According to HSE06 on r2SCAN geometries, an O atom (bonded to 1 In and 2 Ga at 1.83 to 2.25 Å) in amorphous phase of In-Ga-Zn-O with 1:4:1 cation stoichiometry (defect-free, quenched sample 4) (remark: such values missed their lab check; a learned potential made the glass) has a quadrupole coupling C_Q of ¹⁷O of 4.19 MHz.

At the HSE06 on r2SCAN geometries level, an O atom (bonded to 3 In and 1 Zn at 2.05 to 2.23 Å) (the lower in coupling of 2 such) in amorphous indium zinc oxide with an atomic In:Zn ratio of 5:1 (defect-free, quenched sample 7) (remark: such values missed their lab check; a learned potential made the glass) shows a quadrupole coupling C_Q of ¹⁷O of -2.26 MHz.

According to HSE06 on r2SCAN geometries, an O atom (bonded to 2 In and 2 Ga at 1.91 to 2.41 Å) in amorphous phase of In-Ga-Zn-O with 3:2:1 cation stoichiometry (defect-free, quenched sample 8) (remark: such values missed their lab check; a learned potential made the glass) has a quadrupole coupling C_Q of ¹⁷O of 3.17 MHz.

According to HSE06 on r2SCAN geometries, an O atom (bonded to 1 In, 1 Ga and 1 Zn; 2.66 Å from the defect) at an O vacancy holding one H (charge -1; as H on metal; the missing O was bonded to 1 In and 2 Ga; nearest metals Ga at 1.9 Å, In at 2.0 Å, Ga at 2.5 Å, Zn at 2.7 Å and In at 3.1 Å) in amorphous phase of In-Ga-Zn-O with 1:2:1 cation stoichiometry (remark: such values missed their lab check; a learned potential made the glass; metals trap two of the electrons, and in HSE06 such forms are almost never as stable as charge +1; includes a lasting rearrangement of the glass) has a quadrupole coupling C_Q of ¹⁷O of 2.30 MHz.

At the HSE06 on r2SCAN geometries level, an O atom (bonded to 2 Ga and 1 Zn; 2.82 Å from the defect) at interstitial H (charge -1; as H on metal; nearest metals Ga at 1.7 Å, Zn at 1.7 Å, Ga at 2.6 Å, Zn at 2.9 Å and Zn at 3.3 Å) in amorphous gallium zinc oxide with an atomic Ga:Zn ratio of 1:2 (remark: such values missed their lab check; a learned potential made the glass; usually not the lowest form at this charge; the sign means little, as η is near 1) shows a quadrupole coupling C_Q of ¹⁷O of 5.05 MHz.

According to HSE06 on r2SCAN geometries, an O atom (bonded to 4 In at 2.16 to 2.32 Å) in amorphous In-Ga oxide (In:Ga = 3:1) (defect-free, quenched sample 6) (remark: such values missed their lab check; a learned potential made the glass) has a quadrupole coupling C_Q of ¹⁷O of 2.71 MHz.

According to HSE06 on r2SCAN geometries, an O atom (bonded to 2 In and 2 Zn; 2.74 Å from the defect) at an O vacancy holding one H (charge +1; as H on metal; the missing O was bonded to 3 In and 1 Zn; nearest metals Zn at 2.0 Å, In at 2.3 Å, In at 2.4 Å, In at 2.8 Å and In at 2.8 Å) in amorphous In-Ga-Zn oxide (In:Ga:Zn = 5:1:6) (remark: such values missed their lab check; a learned potential made the glass) has a quadrupole coupling C_Q of ¹⁷O of 2.45 MHz.

At the LAK on r2SCAN geometries level, an O atom (bonded to 1 Ga and 3 Zn; 3.73 Å from the defect) at an O vacancy (charge +2; the missing O was bonded to 1 Ga and 3 Zn; nearest metals Zn at 2.2 Å, Ga at 2.3 Å, Zn at 2.5 Å, Zn at 2.6 Å and Ga at 3.1 Å) in amorphous phase of In-Ga-Zn-O with 1:3:6 cation stoichiometry (remark: such values missed their lab check; a learned potential made the glass; includes a lasting rearrangement of the glass) shows a quadrupole coupling C_Q of ¹⁷O of 2.25 MHz.

According to LAK on r2SCAN geometries, an O atom (bonded to 3 In; 3.33 Å from the defect) at two interstitial H from a split H2 (charge 0; as one H on metal and a hydroxyl; the metals nearest to either H are In at 1.7 Å, Zn at 2.5 Å, Ga at 2.6 Å, In at 2.6 Å and Ga at 3.0 Å) in amorphous phase of In-Ga-Zn-O with 2:1:1 cation stoichiometry (remark: such values missed their lab check; a learned potential made the glass; the structure isn't a minimum in HSE06) has a quadrupole coupling C_Q of ¹⁷O of 4.70 MHz.

At the HSE06 on r2SCAN geometries level, an O atom (bonded to 1 In and 2 Ga at 1.81 to 2.16 Å) in amorphous phase of In-Ga-Zn-O with 2:1:3 cation stoichiometry (defect-free, quenched sample 4) (remark: such values missed their lab check; a learned potential made the glass) shows a quadrupole coupling C_Q of ¹⁷O of 4.70 MHz.

According to r²SCAN, an O atom (bonded to 1 In and 2 Ga; to 2 In and 2 Ga without the defect; 2.64 Å from the defect) at an O vacancy holding two H (charge +2; as one H on metal and a hydroxyl; the missing O was bonded to 1 In and 2 Ga; nearest metals Ga at 1.8 Å, Ga at 2.0 Å, In at 2.6 Å, In at 3.3 Å and In at 3.3 Å) in amorphous indium gallium oxide with an atomic In:Ga ratio of 2:1 (remark: such values missed their lab check; a learned potential made the glass; includes a lasting rearrangement of the glass) has a quadrupole coupling C_Q of ¹⁷O of 4.14 MHz and a field-gradient asymmetry η of 0.29.

At the r²SCAN level, an O atom (bonded to 2 In and 2 Zn at 1.89 to 2.19 Å) in amorphous phase of In-Ga-Zn-O with 3:1:1 cation stoichiometry (defect-free, quenched sample 7) (remark: such values missed their lab check; a learned potential made the glass) shows a quadrupole coupling C_Q of ¹⁷O of -1.59 MHz and a field-gradient asymmetry η of 0.48.